Simulation summary

| Compound | Symmetry | Case | Method | Remark | Result |
|---|---|---|---|---|---|
| C | Fd-3m | N on C's site next to N on C's site, charge +1, spin 1/2, about D3d symmetry, nucleus: C with 4 C at 1.53 to 1.54 Å, 2.92 Å from the atom with the most spin, mean of 6 alike | PBEsol on HSE06 geometries | - | isotropic ¹³C hyperfine coupling a 1.06 MHz; axial ¹³C hyperfine coupling b (A∥ = a + 2b) 0.49 MHz; net spin on the atom (in its Voronoi cell) 0.000 electrons |
| Bi monomer at a close-packed step on Au(100) | - | - | transition-state theory on PBEsol with r2SCAN+rVV10's prefactor | the same calculation in r2SCAN+rVV10 missed its lab check on barriers | rate per path of hopping along the step's foot (25 °C) 210000 s⁻¹; rate per path of hopping along the step's foot (100 °C) 5.2e+06 s⁻¹; rate per path of hopping along the step's foot (250 °C) 2e+08 s⁻¹; rate per path of hopping along the step's foot (400 °C) 1.6e+09 s⁻¹ |
| HBr/GaN(10-10) (3.0 molecules nm⁻² adsorbed on the clean surface) | - | 0.99 nm² cell | r2SCAN+rVV10 | from a provisional projection | mean H-N ICOHP (added H bonded to 1 N) -8.61 eV; mean H-N bond order ICOBI (added H bonded to 1 N) 0.84 |
| amorphous In-Ga-Zn oxide (In:Ga:Zn = 4:1:1) | - | O atom (bonded to 3 In and 2 Zn at 2.05 to 2.61 Å), defect-free, quenched sample 5 | r2SCAN with semicore states | such values missed their lab check; a learned potential made the glass | quadrupole coupling C_Q of ¹⁷O -1.82 MHz |
| monoclinic HfO2 | - | substitutional Mg impurity at the Hf site neighboring a substitutional Sn impurity at the Hf site, charge -1, spin 1/2, about C1 symmetry, nucleus: Hf with 7 O at 2.03 to 2.21 Å, 2.17 Å from the atom with the most spin | PBEsol on HSE06 geometries | this charge is never the stable one; the isotropic part lacks core polarization | isotropic ¹⁷⁷Hf hyperfine coupling a -15.0 MHz; axial ¹⁷⁷Hf hyperfine coupling b (A∥ = a + 2b) -0.51 MHz |
| HfO2/SiO2 on Si0.75Ge0.25(001) strained to Si | - | Si dangling bond (backed by two Ge and one Si) with added Cl (charge 0; 0.1 Å into the Si0.75Ge0.25 from the Si0.75Ge0.25/SiO2 interface at the channel's lower face; nearest its centre are Cl at 1.0 Å, Si at 1.0 Å and Ge at 2.7 Å) in a stack | PBEsol on HSE06 geometries | atoms' shifts narrowly missed their lab check; one small model of the interface; the alloy is an ordered stand-in | initial-state Si 2p binding-energy shift caused by the defect (one atom 1.0 Å from the defect's centre) 0.73 eV; initial-state Ge 2p binding-energy shift caused by the defect (mean over 2 atoms 2.7 Å from the defect's centre) -0.03 eV; initial-state Si 2p binding-energy shift caused by the defect (one atom 3.3 Å from the defect's centre) 0.20 eV; initial-state O 1s binding-energy shift caused by the defect (mean over 2 atoms 3.3 Å from the defect's centre, the lower in value of 2 sorts there) -0.06 eV; initial-state O 1s binding-energy shift caused by the defect (one atom 3.3 Å from the defect's centre, the higher in value of 2 sorts there) 0.04 eV; initial-state Si 2p binding-energy shift caused by the defect (one atom 3.5 Å from the defect's centre) 0.03 eV |
| V_Ga near the interface of Al2O3 with the (110) face of In0.5Ga0.5As | - | 1.0 Å into the In0.5Ga0.5As from interface 1, the upper (110) face of In0.5Ga0.5As against Al2O3, at a site bonded to 3 As + 1 O, Fermi level at the VBM of In0.5Ga0.5As, against α-Ga | r2SCAN | one site in one model; includes a wider rearrangement of the stack; not converged with the cell's size; not checked against measurements | formation energy (charge -1) 1.96 eV |
| adsorbed O2 on β-Si3N4(0001) with surface Si–H and NH densities of 6.0 and 6.0 nm⁻² | - | coverage 0.67 per nm², intact | rev-vdW-DF2//r2SCAN+rVV10 | not checked against measurements; at best metastable, as a reacted form is lower in r2SCAN+rVV10; a bond of the surface opens | adsorption energy (negative if bound) -1.84 eV |
| TiSi2 | Cmcm, no. 63 | vacancy-mediated Mg diffusion, on Si's site, paired with a vacancy of Si, axes a < c < b | optB86b-vdW on r2SCAN geometries | not checked against measurements; activation energies built on it missed their lab check | migration barrier (along [100]) 0.62 eV; upper bound on the migration barrier (within the (010) plane) 0.66 eV; upper bound on the migration barrier (in all three dimensions) 1.98 eV; top of the highest hop in which the guest moves (above the lowest guest-vacancy pair) 0.04 eV |
| ordered In0.25Al0.75As | P-43m, no. 215 | substitutional K impurity at the Al site, an ordered alloy | DD-RSH-CAM | - | distance from the K atom to its nearest neighbour, As (charge +1) 2.98 Å; displacement of the K atom from the lattice site (charge +1) 0.77 Å; distance from the K atom to its nearest neighbour, As (charge 0) 2.93 Å; displacement of the K atom from the lattice site (charge 0) 0.82 Å; distance from the K atom to its nearest neighbour, As (charge -1) 2.86 Å; displacement of the K atom from the lattice site (charge -1) 0.65 Å |
| wurtzite AlN with Mg on 18.8% of the cation sites and compensating vacancies on 6.25% of the N sites | - | stress-free, one quasi-random Al39Mg9N45 cell, uniform polarization reversal through the layered hexagonal structure | PBEsol | - | spontaneous polarization (half the charge switched along c) 110.3 μC/cm² |
| fluorinated m-HfO2(-111), F areal density 18.3 × 10¹⁴ cm⁻² | - | reaction Hf* + 4 F* + 2 Hdmae(g) → Hf vacancy + HfF2(dmae)2(g) + 2 HF(g) (dmae = 2-dimethylaminoethoxide) at a top Hf atom (originally bonded to 6 F; already out on the surface, 6.3 Å from its lattice site), in a rebuilt form of the surface, 1.31 nm² cell | RPBE//r2SCAN+rVV10 | r2SCAN+rVV10 missed its lab check on which materials etch; the last uptake includes an O atom's return to its site; the surface has many rebuilt forms, and lower ones may exist; the surface is metastable, as it has a lower form | overall reaction energy per atom removed 1.59 eV |
| amorphous In-Ga-O with In:Ga = 1:5 | - | Ga atom (with a share of the trapped electrons; neighbours O at 1.96, 2.00 and 2.15 Å; nearest metal In at 2.96 Å; 3.25 Å from the defect) at an O vacancy holding one H (charge -1; as H on metal; the missing O was bonded to 3 Ga; nearest metals Ga at 2.0 Å, Ga at 2.2 Å, Ga at 2.2 Å, Ga at 3.4 Å and In at 3.5 Å) | LAK on r2SCAN geometries | such values missed their lab check; a learned potential made the glass; it may ionize in a larger cell; metals trap two of the electrons, and in HSE06 such forms are almost never as stable as charge +1 | quadrupole coupling C_Q of ⁷¹Ga -26.9 MHz; field-gradient asymmetry η 0.76 |
| bare (111)-oriented Al | - | band of the umbrella of CH3 bonded to N (2 modes per cell) at the reacting site after the step SiMe3* → SiMe2* + Me* (earlier: SiMe3(NMe2) dissociates at its bond to NMe2), 1.1 nm² cell | rev-vdW-DF2 | such values missed their lab check in r2SCAN+rVV10; the product may have lower forms | harmonic wavenumber (intensity-weighted mean) 1388 cm-1 |
| glassy GeSe2 | - | reaction Se-Se + HCl → Se-Cl + H-Se of one molecule with one Se-Se bond, at one 2.44 Å bond picked as typical, with the attacked Se bonded to 1 Ge and 1 Se, and the leaving Se to 1 Ge and 1 Se at an angle of 93° to the bond | r2SCAN on r2SCAN+rVV10 geometries | not checked against measurements; a learned potential made the glass | energy of the molecule beside the bond before it reacts (relative to the free gas and the empty glass) -0.23 eV |
| gaseous GaMe(hfac) | - | name: (hexafluoroacetylacetonato)(methyl)gallium | G0W0@ωB97X-D3(BJ)//ωB97X-D3(BJ) | not checked against measurements | binding energy of occupied level 31 (counted from the highest, with levels of like energy grouped) 27.7 eV; binding energy of occupied level 32 (counted from the highest, with levels of like energy grouped) 31.9 eV; binding energy of occupied level 33 (counted from the highest, with levels of like energy grouped) 32.3 eV; binding energy of occupied level 34 (counted from the highest, with levels of like energy grouped) 37.8 eV; binding energy of occupied level 35 (counted from the highest, with levels of like energy grouped) 40.5 eV |